Within HSE06 on r²SCAN geometries, a Ga atom (bonded to 5 O; 3.63 Å from the defect) at an O vacancy holding one H (charge +1; as H on metal; the missing O was bonded to 1 In and 3 Zn; nearest metals Zn at 1.9 Å, Zn at 1.9 Å, Zn at 2.3 Å, In at 2.4 Å and Ga at 3.6 Å) in a-InGaZnO₄ obtained at a quenching rate of 270 K ps⁻¹ (remark: such values missed their lab check; a learned potential made the glass) is found to have a quadrupole coupling C_Q of ⁷¹Ga of -20.4 MHz.